* KTmCdBr$_{6}$ (P$\bar{3}$1c, no. 163): r²SCAN+rVV10 shifted to the HSE06 gap refractive index for 589 nm light polarised normal to the c axis 1.86, c-axis refractive index at 589 nm 1.83
* Ba$_{2}$Zn (I4/mmm, no. 139): r²SCAN+rVV10 C$_{abs}$/V of a small sphere in water (400–700 nm) 37 μm²/μm³, C$_{abs}$/V of a small sphere in water (700–1350 nm) 7.6 μm²/μm³
* Fr2NaInBr6 (Fm-3m): r²SCAN+rVV10 C11 42.0 GPa, C12 11.3 GPa, C44 10.8 GPa
* Zr$_{4}$FePt (P4/mcc, no. 124): r2SCAN average atomic basin volume of zirconium from Bader analysis 18.4 Å3, average atomic basin volume of iron from Bader analysis 20.5 Å3, average atomic basin volume of platinum from Bader analysis 24.4 Å3
* Ru$_{2}$HfGa (P4/mmm, no. 123): r2SCAN Ru–Ga nearest-neighbor distance 2.70 Å, Ru–Hf nearest-neighbor distance 2.70 Å
* Ti$_{2}$Rh$_{2}$In$_{3}$ (R$\bar{3}$m, no. 166): r2SCAN wavelength of the reflectance dip 410 nm, reflectance at the dip 46 %
* Pt$_{3}$IrS$_{8}$ (R$\bar{3}$m, no. 166): r²SCAN+rVV10 450 nm reflectance 41 %, 550 nm reflectance 37 %, 633 nm reflectance 35 %, 650 nm reflectance 34 %
* KNaFeSi4O10 (P-1): r²SCAN+U energy above the convex hull 0.0 meV per atom, crystallographic density D$_{x}$ 2.77 g/cm3; vs lab value: density 2.78 g/cm³ (fenaksite, calculated from X-ray cell, natural sample)
* LiBiSnTe$_{3}$ (P3m1, no. 156): HSE06 calculated energy gap 0.81 eV
* NaIn(BF4)2 (P-3): r2SCAN mean Bader charge on sodium atoms 0.92 e, mean Bader charge on indium atoms 0.98 e, mean Bader charge on boron atoms 2.52 e, mean Bader charge on fluorine atoms -0.87 e
* Ca2PaScBi4 (P2/m): r²SCAN+rVV10 Sc–Bi nearest-neighbor distance 3.04 Å, Pa–Bi nearest-neighbor distance 3.08 Å, Ca–Bi nearest-neighbor distance 3.21 Å
* Mo$_{2}$C (P$\bar{3}$1m, no. 162): r2SCAN bulk elastic modulus 312 GPa; vs lab value: Mo2C (phase not stated): bulk modulus 307 GPa